{"compound": "hydroxylated α-Al2O3(0001) (15.3 bridging OH/nm²)", "system": "surface Al atom (bonded to 5 O; 1.4 Å below the adsorbate-free surface's top heavy atom; one of 2 alike) beside reacted MoCl5 (turned into Cl5HMoO (with OH from the slab, with no bond to the surface)), coverage 0.73 per nm²", "method": "HSE06 ΔSCF on r2SCAN+rVV10 geometries", "remark": "its lab check passed, but had no case like this; its calibration, in a metal, may not carry over; other products may be lower", "Al 2p3/2 binding energy (referenced to the vacuum level of the adsorbate-free surface, calibrated to one measured line) [eV]": 77.87}
{"compound": "bare Al(111)", "system": "surface Al atom (bonded to 7 Al, and to O of the adsorbate; 0.2 Å above the adsorbate-free surface's top heavy atom; one of 2 alike) beside intact adsorbed CO2, coverage 0.91 per nm²", "method": "PBEsol ΔSCF on r2SCAN+rVV10 geometries", "remark": "its lab check passed, but had no case like this; at best metastable, as a reacted form is lower", "Al 2p3/2 BE (vs. E_F, one-point calibration to experiment) [eV]": 73.06, "Al 2p3/2 chemical shift referenced to the substrate's own Al 2p3/2 line [eV]": 0.42}